Relaxed structures from a DFT study of N2H4 adsorbed on Mo(110) precovered with 4.5 N(CH3)2 per nm²

They can include metastable forms and reference structures, such as a clean host or a free molecule. Learned potentials proposed many of the starting structures, and made any amorphous part.

A slab (C10H34Mo64N7), relaxed in rev-vdW-DF2 with the first 32 atoms held:
115
Lattice="10.9074 0 0 -3.6358 10.2836 0 0 0 25" pbc="T T F"
Mo 0 0 6
Mo 2.727 0 6
Mo 5.454 0 6
Mo 8.181 0 6
Mo -0.909 2.571 6
Mo 1.818 2.571 6
Mo 4.545 2.571 6
Mo 7.272 2.571 6
Mo -1.818 5.142 6
Mo 0.909 5.142 6
Mo 3.636 5.142 6
Mo 6.363 5.142 6
Mo -2.727 7.713 6
Mo 0 7.713 6
Mo 2.727 7.713 6
Mo 5.454 7.713 6
Mo 0.909 1.285 8.226
Mo 3.636 1.285 8.226
Mo 6.363 1.285 8.226
Mo 9.089 1.285 8.226
Mo 0 3.856 8.226
Mo 2.727 3.856 8.226
Mo 5.454 3.856 8.226
Mo 8.181 3.856 8.226
Mo -0.909 6.427 8.226
Mo 1.818 6.427 8.226
Mo 4.545 6.427 8.226
Mo 7.272 6.427 8.226
Mo -1.818 8.998 8.226
Mo 0.909 8.998 8.226
Mo 3.636 8.998 8.226
Mo 6.363 8.998 8.226
Mo 1.811 2.584 10.446
Mo -1.793 5.126 10.45
Mo -0.021 7.723 10.437
Mo -3.614 10.276 10.449
Mo -0.894 10.273 10.438
Mo 4.524 2.587 10.453
Mo 7.247 2.587 10.466
Mo 9.972 2.597 10.486
Mo 0.941 5.124 10.462
Mo 3.652 5.133 10.455
Mo 6.394 5.113 10.485
Mo 2.71 7.738 10.48
Mo 5.419 7.749 10.486
Mo 8.145 7.742 10.471
Mo 4.58 10.246 10.494
Mo 1.843 10.257 10.467
Mo 0.902 1.288 12.541
Mo 3.633 1.296 12.52
Mo 6.392 1.278 12.53
Mo 9.093 1.255 12.54
Mo -0.932 6.433 12.515
Mo 1.833 6.415 12.51
Mo 7.275 6.435 12.527
Mo 4.568 6.432 12.552
Mo -0.001 3.808 12.658
Mo 2.772 3.848 12.731
Mo 5.467 3.907 12.685
Mo -1.809 8.965 12.675
Mo 0.854 9.024 12.659
Mo 8.205 3.866 12.897
Mo 3.548 9.011 12.935
Mo 6.359 9.013 12.941
N 6.662 3.693 14.507
N -1.115 4.033 14.524
N -2.906 9.212 14.532
N 4.929 8.797 14.61
N 1.83 8.862 14.562
H 0.775 1.098 14.658
H 6.69 1.546 14.666
H -0.981 6.189 14.666
H 4.774 6.649 14.739
H 2.13 6.749 14.742
H 4.845 0.567 14.974
H 9.755 1.99 15.049
N 2.712 4.033 15.024
H 6.741 5.731 15.025
H 8.551 0.556 15.143
H 8.032 7.178 15.102
H 2.865 2.069 15.229
H 1.747 4.355 15.187
C 0.945 0.177 15.262
C 6.517 2.459 15.28
H 3.349 4.793 15.282
C -0.942 5.265 15.284
C 1.692 7.609 15.302
C 4.918 7.551 15.376
C -0.993 2.966 15.519
C 6.557 4.762 15.5
H 0.631 7.4 15.519
C -2.665 8.164 15.531
C 1.34 9.893 15.492
C 4.879 9.857 15.624
H 1.978 0.217 15.659
H 5.516 2.406 15.74
N 3.042 2.879 15.84
H 0.039 5.275 15.808
H 5.861 7.399 15.922
H -1.609 8.174 15.87
H 0.355 9.595 15.901
H 0.019 2.958 15.983
H 5.551 4.782 15.972
H 0.25 0.282 16.12
H 7.276 2.394 16.085
H -1.722 5.392 16.06
H 4.106 7.554 16.122
H 3.95 9.793 16.218
H 9.187 3.103 16.344
H 7.289 4.613 16.32
H 2.222 7.643 16.277
H 5.725 9.765 16.331
H 7.613 8.319 16.432
H 2.02 10.037 16.357
H 2.382 2.824 16.627

A slab (C10H34Mo64N7), relaxed in rev-vdW-DF2 with the first 32 atoms held:
115
Lattice="10.9074 0 0 -3.6358 10.2836 0 0 0 25" pbc="T T F"
Mo 0 0 6
Mo 2.727 0 6
Mo 5.454 0 6
Mo 8.181 0 6
Mo -0.909 2.571 6
Mo 1.818 2.571 6
Mo 4.545 2.571 6
Mo 7.272 2.571 6
Mo -1.818 5.142 6
Mo 0.909 5.142 6
Mo 3.636 5.142 6
Mo 6.363 5.142 6
Mo -2.727 7.713 6
Mo 0 7.713 6
Mo 2.727 7.713 6
Mo 5.454 7.713 6
Mo 0.909 1.285 8.226
Mo 3.636 1.285 8.226
Mo 6.363 1.285 8.226
Mo 9.089 1.285 8.226
Mo 0 3.856 8.226
Mo 2.727 3.856 8.226
Mo 5.454 3.856 8.226
Mo 8.181 3.856 8.226
Mo -0.909 6.427 8.226
Mo 1.818 6.427 8.226
Mo 4.545 6.427 8.226
Mo 7.272 6.427 8.226
Mo -1.818 8.998 8.226
Mo 0.909 8.998 8.226
Mo 3.636 8.998 8.226
Mo 6.363 8.998 8.226
Mo 1.811 2.579 10.45
Mo 3.644 5.127 10.449
Mo -0.016 7.727 10.442
Mo 1.83 10.271 10.443
Mo 4.515 2.587 10.465
Mo 7.246 2.586 10.457
Mo 9.969 2.6 10.487
Mo -1.791 5.129 10.452
Mo 0.94 5.124 10.463
Mo 6.394 5.114 10.482
Mo 2.693 7.744 10.471
Mo 5.426 7.727 10.451
Mo 8.147 7.744 10.486
Mo -3.607 10.27 10.451
Mo -0.873 10.256 10.476
Mo 4.579 10.255 10.485
Mo 0.9 1.289 12.544
Mo 3.641 1.288 12.537
Mo 6.38 1.286 12.527
Mo 9.093 1.277 12.529
Mo -0.922 6.422 12.524
Mo 1.803 6.445 12.521
Mo 4.563 6.425 12.533
Mo 7.282 6.418 12.527
Mo -0.006 3.801 12.674
Mo 2.751 3.866 12.729
Mo 5.455 3.908 12.68
Mo -1.821 8.963 12.685
Mo 3.632 9.03 12.681
Mo 8.178 3.858 12.91
Mo 0.907 8.991 12.875
Mo 6.358 9.002 12.894
N 6.608 3.654 14.518
N -1.165 4.004 14.526
N 4.791 8.745 14.504
N -2.999 9.186 14.511
H 6.425 1.486 14.645
H 4.924 6.583 14.594
H 0.61 1.06 14.662
H -0.953 6.15 14.705
N 0.916 8.971 14.909
H 9.593 1.956 15.023
N 2.695 4.146 15.012
H 7.967 7.139 15.018
H 8.354 0.488 15.09
H 1.801 4.644 15.135
H 6.742 5.68 15.1
H 1.338 6.922 15.146
H 4.134 0.739 15.166
H 3.453 4.795 15.249
C 4.677 7.475 15.221
C 0.727 0.141 15.281
H 2.416 2.213 15.32
C 6.375 2.414 15.262
C -0.984 5.22 15.312
C 9.79 2.919 15.509
C 6.517 4.703 15.537
C -2.838 8.117 15.503
C 4.594 9.777 15.53
H 3.669 7.34 15.647
H 5.378 2.437 15.735
H 1.695 0.205 15.809
C 1.092 7.809 15.754
C 0.722 10.127 15.761
N 2.806 2.986 15.874
H -0.03 5.182 15.881
H 10.83 0.213 16.039
H -0.121 2.859 15.997
H 5.504 4.74 15.993
H -1.838 8.162 15.977
H 3.579 9.717 15.967
H 7.137 2.262 16.053
H -1.793 5.364 16.054
H 5.41 7.41 16.051
H 9.044 3.078 16.313
H 0.178 7.588 16.345
H 7.316 8.209 16.311
H 5.253 0.053 16.383
H 7.225 4.507 16.368
H 5.318 9.65 16.361
H 1.907 7.973 16.49
H -0.115 9.958 16.471
H 2.208 3.116 16.699

A slab (C10H34Mo64N7), relaxed in rev-vdW-DF2 with the first 32 atoms held:
115
Lattice="10.9074 0 0 -3.6358 10.2836 0 0 0 25" pbc="T T F"
Mo 0 0 6
Mo 2.727 0 6
Mo 5.454 0 6
Mo 8.181 0 6
Mo -0.909 2.571 6
Mo 1.818 2.571 6
Mo 4.545 2.571 6
Mo 7.272 2.571 6
Mo -1.818 5.142 6
Mo 0.909 5.142 6
Mo 3.636 5.142 6
Mo 6.363 5.142 6
Mo -2.727 7.713 6
Mo 0 7.713 6
Mo 2.727 7.713 6
Mo 5.454 7.713 6
Mo 0.909 1.285 8.226
Mo 3.636 1.285 8.226
Mo 6.363 1.285 8.226
Mo 9.089 1.285 8.226
Mo 0 3.856 8.226
Mo 2.727 3.856 8.226
Mo 5.454 3.856 8.226
Mo 8.181 3.856 8.226
Mo -0.909 6.427 8.226
Mo 1.818 6.427 8.226
Mo 4.545 6.427 8.226
Mo 7.272 6.427 8.226
Mo -1.818 8.998 8.226
Mo 0.909 8.998 8.226
Mo 3.636 8.998 8.226
Mo 6.363 8.998 8.226
Mo 5.434 0.01 10.435
Mo 1.84 2.562 10.45
Mo 4.558 2.559 10.437
Mo 3.629 5.155 10.445
Mo 2.691 0.029 10.469
Mo 8.164 0.024 10.48
Mo 10.872 0.035 10.485
Mo -0.874 2.533 10.495
Mo 7.296 2.545 10.468
Mo 0.882 5.167 10.487
Mo 6.34 5.157 10.453
Mo 9.064 5.157 10.465
Mo -2.696 7.684 10.484
Mo 0.024 7.697 10.451
Mo 2.758 7.694 10.462
Mo 5.47 7.703 10.456
Mo -0.001 3.83 12.542
Mo 8.208 3.849 12.527
Mo 2.717 3.856 12.54
Mo 5.452 3.87 12.521
Mo -1.817 9.008 12.526
Mo 0.885 9.005 12.516
Mo 3.652 8.989 12.508
Mo 6.385 9.003 12.555
Mo 3.649 1.249 12.671
Mo 6.31 1.314 12.659
Mo 1.821 6.378 12.661
Mo 4.572 6.414 12.732
Mo 7.287 6.479 12.684
Mo 0.907 1.298 12.94
Mo 9.005 1.302 12.937
Mo -0.887 6.438 12.899
N 2.555 1.516 14.521
N 8.478 6.281 14.521
N 0.701 6.609 14.514
N 10.388 1.099 14.612
N 7.289 1.159 14.563
H 2.642 3.699 14.64
H 8.509 4.14 14.694
H 0.837 8.768 14.658
H 3.965 9.336 14.744
H 6.585 9.239 14.753
H 6.678 3.147 14.971
H 0.664 4.566 15.042
N 4.56 6.63 15.027
H -2.346 8.324 15.016
H -0.535 3.144 15.131
H -1.056 9.77 15.11
C 2.786 2.769 15.239
H 5.423 7.178 15.158
H 4.884 4.689 15.275
C 8.356 5.056 15.303
H 3.766 7.223 15.29
C 0.891 7.84 15.271
C 3.517 10.19 15.305
C 6.74 10.141 15.386
C 2.793 0.475 15.529
C 6.807 2.191 15.495
C 0.851 5.539 15.51
C -2.513 7.358 15.503
H 2.456 9.976 15.516
C -0.561 2.165 15.619
H 3.815 2.801 15.638
H 7.361 4.992 15.784
H 1.879 7.844 15.777
H 3.85 0.485 15.866
H 5.82 1.899 15.907
N 4.524 5.449 15.871
H 1.874 5.523 15.935
H -3.222 9.989 15.928
H 7.396 7.389 15.998
H 2.092 2.896 16.093
H 9.121 5 16.103
H 0.125 7.968 16.061
H 5.931 10.152 16.137
H 9.424 2.102 16.224
H 0.293 2.083 16.316
H -1.768 7.219 16.312
H 4.043 10.227 16.281
H 2.167 0.641 16.429
H 7.491 2.331 16.358
H 0.141 5.681 16.35
H 5.183 5.574 16.649

A slab (C10H30Mo64N5), relaxed in rev-vdW-DF2 with the first 32 atoms held:
109
Lattice="10.9074 0 0 -3.6358 10.2836 0 0 0 25" pbc="T T F"
Mo 0 0 6
Mo 2.727 0 6
Mo 5.454 0 6
Mo 8.181 0 6
Mo -0.909 2.571 6
Mo 1.818 2.571 6
Mo 4.545 2.571 6
Mo 7.272 2.571 6
Mo -1.818 5.142 6
Mo 0.909 5.142 6
Mo 3.636 5.142 6
Mo 6.363 5.142 6
Mo -2.727 7.713 6
Mo 0 7.713 6
Mo 2.727 7.713 6
Mo 5.454 7.713 6
Mo 0.909 1.285 8.226
Mo 3.636 1.285 8.226
Mo 6.363 1.285 8.226
Mo 9.089 1.285 8.226
Mo 0 3.856 8.226
Mo 2.727 3.856 8.226
Mo 5.454 3.856 8.226
Mo 8.181 3.856 8.226
Mo -0.909 6.427 8.226
Mo 1.818 6.427 8.226
Mo 4.545 6.427 8.226
Mo 7.272 6.427 8.226
Mo -1.818 8.998 8.226
Mo 0.909 8.998 8.226
Mo 3.636 8.998 8.226
Mo 6.363 8.998 8.226
Mo -0.015 7.726 10.444
Mo 5.425 7.727 10.45
Mo -3.607 10.268 10.45
Mo 1.833 10.268 10.446
Mo 1.812 2.586 10.451
Mo 4.529 2.577 10.457
Mo 7.248 2.585 10.459
Mo 9.97 2.6 10.481
Mo -1.795 5.127 10.459
Mo 0.924 5.135 10.456
Mo 3.641 5.126 10.451
Mo 6.391 5.112 10.481
Mo 2.693 7.738 10.472
Mo 8.145 7.743 10.486
Mo -0.875 10.257 10.472
Mo 4.58 10.252 10.486
Mo 0.897 1.305 12.538
Mo 3.648 1.299 12.541
Mo 6.379 1.284 12.528
Mo 9.093 1.282 12.53
Mo -0.925 6.426 12.528
Mo 1.805 6.414 12.542
Mo 4.556 6.406 12.538
Mo 7.268 6.428 12.53
Mo 2.727 3.856 12.614
Mo 0.016 3.809 12.696
Mo 5.437 3.902 12.697
Mo -1.818 8.967 12.684
Mo 3.637 9.026 12.684
Mo 8.18 3.855 12.9
Mo 0.909 8.996 12.867
Mo 6.362 8.997 12.896
N 6.62 3.665 14.507
N -1.168 4.04 14.506
N 4.8 8.756 14.505
N -2.983 9.232 14.505
H 0.672 1.123 14.636
H 4.786 6.58 14.635
H 6.44 1.502 14.662
H -0.991 6.201 14.665
N 0.904 8.999 14.894
H 9.624 1.999 15.039
H 6.739 5.704 15.046
H 8.408 0.512 15.06
H 7.952 7.192 15.055
H 4.047 0.759 15.16
H 1.398 6.955 15.154
C 0.77 0.201 15.255
C 6.404 2.436 15.269
C -0.957 5.268 15.272
C 4.683 7.502 15.253
C 9.838 2.968 15.504
C 6.52 4.734 15.508
C -2.823 8.178 15.515
C 4.638 9.809 15.517
C 1.113 7.841 15.744
C 0.701 10.155 15.746
H 1.741 0.269 15.771
H 5.412 2.462 15.756
H 0.032 5.242 15.764
H 3.711 7.433 15.766
H -0.053 2.927 15.944
H 5.502 4.777 15.944
H -0.029 0.294 16.015
H 5.481 7.41 16.015
H -1.815 8.213 15.972
H 3.629 9.773 15.97
H 7.175 2.297 16.054
H -1.732 5.405 16.053
H 5.252 0.115 16.325
H 9.122 3.136 16.333
H 7.232 4.561 16.339
H 0.203 7.597 16.331
H 7.348 8.302 16.334
H 5.373 9.683 16.337
H 1.916 8.04 16.484
H -0.096 9.956 16.494
